Computed values

When a van der Waals stack of two oppositely oriented HfSe2 monolayers in the AbC AcB arrangement (under 4 GPa of vertical compressive stress, atomic planes lettered upward, capitals mark anions) is calculated with optB86b-vdW (remark: not checked against measurements), the electrostatic potential step (vacuum above minus below) is 105.0 mV, the interlayer shear mode of rigid layers is 19.5 cm-1, the interlayer breathing mode of rigid layers is 45.3 cm-1 and the mean electrostatic potential at the upper layer's atoms minus the lower's is 83.9 mV.

We ran HSE06-D3(BJ) on r2SCAN+rVV10 geometries on a 4-layer stack of BN in Ab Bc Ca Ac stacking (stacking written from the bottom layer up, anion sites capitalized) (remark: not checked against measurements) and found that its electrostatic potential step (vacuum above minus below) is 230.6 mV and its out-of-plane 2D polarization (positive upward) is 2.042 pC/m.

We ran HSE06-D3(BJ) on r2SCAN+rVV10 geometries on 4L WSe2 (AbA/BcB/CaC/AbA) (stacking written from the bottom layer up, anion sites capitalized) (remark: not checked against measurements) and found that its electrostatic potential step (vacuum above minus below) is -135.1 mV and its out-of-plane 2D polarization (positive upward) is -1.196 pC/m.

When a bilayer of WSSe (Se-W-S from the bottom) on MoSe2 midway between AbA BaB and AbA CbC stacking (sites labeled bottom to top, uppercase for anions and lowercase for cations, strained to the same lattice parameter) is calculated with rev-vdW-DF2 (remark: not checked against measurements), the electrostatic potential step (vacuum above minus below) is -677.3 mV.

When a bilayer of α-In2Se3 (fourfold side up) on α-In2Se3 (fourfold side down) in AbBcA BaCcB stacking (under a vertical pressure of 1 GPa, sites lettered from the bottom, anions in capitals) is calculated with rev-vdW-DF2 (remark: not checked against measurements; a layer's own planes slip at some shifts, so it may keep its form only by symmetry), the electrostatic potential step (vacuum above minus below) is 41.7 mV, the interlayer shear mode of rigid layers is 15.6 cm-1, the interlayer breathing mode of rigid layers is 27.0 cm-1 and the mean electrostatic potential at the upper layer's atoms minus the lower's is 42.2 mV.